Computed values

gaseous Nb(NH2)2, name: diamidoniobium
functional: ωB97X-D3(BJ)
zero-point energy correction: 1.313 eV
lowest vibrational frequency in the harmonic approximation: 134 cm^-1
highest harmonic frequency: 3652 cm^-1

a free-standing (100) film of 8 cation layers cut from tetragonal (P42/nmc) HfO2, indexed on a 3.6 × 3.6 × 5.2 Å cell, with 1 NH3 taken up on each face per 37 Å² cell
functional: r2SCAN on r2SCAN+rVV10 geometries
remark: not checked against measurements; it may have no barrier to the lower form; sensitive to the arrangement of H; only metastable
magnitude of the vacuum potential step across the slab: 0.00 eV

Ti-substituted ZrO2 (monoclinic, P21/c) with a Ti cation fraction of 12.5%, clamped to the polar phase's (111) plane at +2% biaxial strain, in its own lowest orientation, one quasi-random Zr28Ti4O64 cell
functional: r2SCAN+rVV10
effective coordination number of Ti: 6.1
average length of bonds to Ti: 2.025 Å
effective coordination number of Zr: 6.7
average length of bonds to Zr: 2.136 Å
effective coordination number of O: 3.3
average length of bonds to O: 2.116 Å

interfacial F in the Mo(110)/N-TiN(111) coincidence interface (N-terminated TiN), one solute atom per 0.98 nm², matched at 14:13 surface cells, rotated by 0.8°, TiN strained by 0.2% and -2.7%
functional: RPBE
remark: the same calculation in r2SCAN missed its lab check; an idealized interface, with no sites tried inside the TiN; the fracture surfaces are metastable
Rice-Wang ΔW_sep per solute, solute retained on the cleaved TiN surface (< 0 embrittling): -2.97 eV